Crystal	Case	Theory	Remark	Minimum bond distance r_min(Si–Ni) [Å]	Longest Si–Ni bond length [Å]	Silicon–silicon bond length [Å]	Distance from surface Si to the bonded C atom of the adsorbate [Å]
pristine NiSi(010) in the Pnma setting with b as the smallest lattice parameter	surface Si atom (bonded to 4 Ni and Si, and to C of the adsorbate; 0.1 Å above the adsorbate-free surface's top heavy atom) beside reacted acetic acid (split into C2H3O (on Ni and Si) and OH (on Si)), coverage = 0.89/nm2	r²SCAN+rVV10	the thin slab distorts; the surface is metastable, as it has a lower form; other products may be lower	2.24	2.50	2.58	1.86